Calculated properties

r2SCAN on HSE06 geometries predicts that a defect pair of a B dopant on a Mg site and a B dopant on a Mg site in rock-salt magnesium oxide (charge +1, spin 1/2, about C2 symmetry, nucleus: O with 6 Mg at 2.08 to 2.20 Å, 2.79 Å from the atom with the most spin, mean of 2 alike) (remark: this charge is never the stable one; in a test radical the isotropic part was over 25% off the all-electron value) has a ¹⁷O hyperfine coupling (Axx + Ayy + Azz)/3 of -2.18 MHz and a ¹⁷O dipolar hyperfine coupling T (A∥ = a_iso + 2T) of -0.35 MHz.
DD-PBE0 on HSE06 geometries gives a defect pair of a Hf dopant on a La site and the O self-interstitial in hexagonal lanthanum oxide (charge +2, spin 1/2, about C1 symmetry, nucleus: O with 1 O at 2.43 Å and 5 La at 2.65 to 2.77 Å, with the most spin) a ¹⁷O hyperfine coupling (Axx + Ayy + Azz)/3 of -57.0 MHz, a ¹⁷O dipolar hyperfine coupling T (A∥ = a_iso + 2T) of -106 MHz, a ¹⁷O nuclear quadrupole coupling e²Qq/h of -12.2 MHz and a spin density integrated over the atom's Voronoi cell of 0.708 electrons.
r2SCAN on HSE06 geometries predicts that a defect pair of a Ga dopant on an In site and a N dopant on an O site in bixbyite indium oxide (Ia-3, No. 206) (charge +3, spin 1, on the In site with 6 O at a mean 2.19 Å, about C1 symmetry, nucleus: O with 1 N at 1.25 Å and 2 In at 2.44 to 2.48 Å, 1.25 Å from the atom with the most spin) (remark: the ground state is unsure; in a test radical the isotropic part was over 25% off the all-electron value) has a ¹⁷O hyperfine coupling (Axx + Ayy + Azz)/3 of -41.7 MHz and a ¹⁷O dipolar hyperfine coupling T (A∥ = a_iso + 2T) of 27.7 MHz.
PBEsol on HSE06 geometries predicts that Si on Hf's site next to Y on Hf's site in HfO2 (Pca21) (charge 0, spin 1/2, about C1 symmetry, nucleus: O with 3 Hf at 2.08 to 2.22 Å and 1 O at 2.19 Å, 2.19 Å from the atom with the most spin) (remark: a lower, rearranged state exists; the electron may be partly the host's own) has a ¹⁷O hyperfine coupling (Axx + Ayy + Azz)/3 of -44.8 MHz, a ¹⁷O dipolar hyperfine coupling T (A∥ = a_iso + 2T) of -54.6 MHz, a ¹⁷O nuclear quadrupole coupling e²Qq/h of -4.15 MHz and a spin density integrated over the atom's Voronoi cell of 0.346 electrons.
PBEsol on HSE06 geometries gives a defect pair of an Y dopant on a Ge site and an Y dopant on a Ge site in α-quartz germanium dioxide (charge -1, spin 1/2, about C1 symmetry, nucleus: O with 1 Ge at 1.81 Å, with the most spin) (remark: this charge is never the stable one) a ¹⁷O hyperfine coupling (Axx + Ayy + Azz)/3 of -23.5 MHz, a ¹⁷O dipolar hyperfine coupling T (A∥ = a_iso + 2T) of -118 MHz, a ¹⁷O nuclear quadrupole coupling e²Qq/h of -12.1 MHz and a spin density integrated over the atom's Voronoi cell of 0.798 electrons.
PBEsol on HSE06 geometries predicts that Ga on Hf's site next to N on O's site in HfZrO4 (Pc) (polar orthorhombic phase, Hf and Zr in alternate (001) planes, charge -1, spin 1/2, on the O site with 2 Hf and 1 Zr at a mean 2.11 Å, about C1 symmetry, nucleus: O with 1 Hf at 2.03 Å and 2 Zr at 2.03 to 2.13 Å, 2.91 Å from the atom with the most spin) (remark: this charge is never the stable one) has a ¹⁷O hyperfine coupling (Axx + Ayy + Azz)/3 of -5.33 MHz, a ¹⁷O dipolar hyperfine coupling T (A∥ = a_iso + 2T) of -3.23 MHz, a ¹⁷O nuclear quadrupole coupling e²Qq/h of -1.03 MHz and a spin density integrated over the atom's Voronoi cell of 0.020 electrons.
r2SCAN on HSE06 geometries gives a Bi dopant on a Zn site in zincite (zinc oxide) (charge +2, spin 1/2, about C3v symmetry, nucleus: O with 4 Zn at 1.92 to 1.98 Å, 3.15 Å from the atom with the most spin, mean of 6 alike) (remark: in a test radical the isotropic part was over 25% off the all-electron value) a ¹⁷O hyperfine coupling (Axx + Ayy + Azz)/3 of -3.68 MHz and a ¹⁷O dipolar hyperfine coupling T (A∥ = a_iso + 2T) of -1.08 MHz.
PBEsol on HSE06 geometries gives a defect pair of a F dopant on an O site and a Nb dopant on a Zr site in monoclinic zirconia (P2₁/c, No. 14) (charge +1, spin 1/2, on the O site with 3 Zr at a mean 2.09 Å, about C1 symmetry, nucleus: O with 1 Nb at 2.14 Å and 3 Zr at 2.16 to 2.28 Å, 2.14 Å from the atom with the most spin) a ¹⁷O hyperfine coupling (Axx + Ayy + Azz)/3 of 0.66 MHz, a ¹⁷O dipolar hyperfine coupling T (A∥ = a_iso + 2T) of -4.60 MHz, a ¹⁷O nuclear quadrupole coupling e²Qq/h of -1.03 MHz and a spin density integrated over the atom's Voronoi cell of 0.037 electrons.